Simulation summary

## Bi2Sb2SeSTe4, isolated sheet
HSE06 results
remark: doubtful: it includes the strain energy of another functional's geometry
mixing energy relative to isostructural BiSbSeTe2 and BiSbSTe2 sheets: 0.429 meV atom⁻¹